[r2SCAN + T-matrix and Boltzmann transport] corundum-type gallium oxide, Si_Ga center, charge +1, no free-carrier scattering, 1e20 defects/cm³ (remark: this method missed its lab check on dopants that give free carriers): average defect scattering rate of 1.5 THz phonons from mass contrast alone = 0.081 ns⁻¹, average defect scattering rate of 2 THz phonons from mass contrast alone = 0.26 ns⁻¹, average defect scattering rate of 3 THz phonons from mass contrast alone = 1.5 ns⁻¹, average defect scattering rate of 4 THz phonons from mass contrast alone = 7.5 ns⁻¹, average defect scattering rate of 6 THz phonons from mass contrast alone = 32 ns⁻¹, average defect scattering rate of 8 THz phonons from mass contrast alone = 44 ns⁻¹
[r2SCAN + T-matrix and Boltzmann transport] 4H-silicon carbide (space group P63mc, no. 186), Al_C center, 4H polytype, hexagonal (h) C site, charge +1, 2 unpaired electrons, no free-carrier scattering, 1e20 defects/cm³ (remark: this method missed its lab check on dopants that give free carriers; leaves out scattering by the defect's spin or reorientation): average defect scattering rate of 2 THz phonons from mass contrast alone = 0.021 ns⁻¹, average defect scattering rate of 3 THz phonons from mass contrast alone = 0.11 ns⁻¹, average defect scattering rate of 4 THz phonons from mass contrast alone = 0.38 ns⁻¹, average defect scattering rate of 6 THz phonons from mass contrast alone = 2.5 ns⁻¹, average defect scattering rate of 8 THz phonons from mass contrast alone = 15 ns⁻¹, average defect scattering rate of 12 THz phonons from mass contrast alone = 11 ns⁻¹